Calculated properties

In3GaSe3S (P3m1), Sb substituting for S, under -3% of biaxial strain in the (0001) plane (on the ordered crystal's own axes), 1 in 4; DFT-LDA (remark: doubtful: it includes the strain energy of another functional's geometry); substitution energy 2.33 eV
intermetallic Co₂Pd (#164), nickel substituting for cobalt, 1 out of 18; DFT-LDA; substitution energy -0.05 eV
TiGeSi (#22), zinc substituting for germanium, 1 out of 12; r2SCAN+D3(BJ)-ATM (remark: doubtful: it includes the strain energy of another functional's geometry); substitution energy 0.62 eV
MgZnO2 (P3m1), In substituting for Zn (site 1 of 2), 1 in 8; RPBE (remark: doubtful: it includes the strain energy of another functional's geometry); substitution energy 1.27 eV
Ge₂Si (#31), antimony substituting for germanium (next to 3 Ge and 1 Si), 1 out of 16; optB88-vdW (remark: doubtful: it includes the strain energy of another functional's geometry); substitution energy 1.00 eV
LiNbO3-type LiTaO₃, zirconium substituting for tantalum, 1 out of 8; PET-OMat-S (machine-learned potential); substitution energy 0.57 eV
TiPN₃ (#38), oxygen substituting for nitrogen (next to 1 P), 1 out of 18; r²SCAN (remark: doubtful: it includes the strain energy of another functional's geometry); substitution energy -2.80 eV
SnSi₅C₆ (#156), phosphorus substituting for carbon (site 2 of 6), 1 out of 24; BLYP (remark: doubtful: it includes the strain energy of another functional's geometry); substitution energy 2.37 eV
TiPtS₂Se₂ (#164), gallium substituting for platinum, 1 out of 4; rev-vdW-DF2; substitution energy -0.17 eV
Ge5HfN8 (Pm), C substituting for N (site 1 of 8), 1 in 16; GGA-PBE; substitution energy 2.27 eV
InGaO3 (P1), Hg substituting for Ga (4-fold site), 1 in 6; GGA-PBEsol (remark: doubtful: it includes the strain energy of another functional's geometry); substitution energy 5.19 eV
SrCu2Sb2 (Cmme), Pb substituting for Sb (5-fold site), 1 in 12; r²SCAN; substitution energy 1.12 eV